## Mg₇V (space group Fm3̄m)
WC results
remark: not the ground state
total magnetic moment per atom: 0.34 μB per atom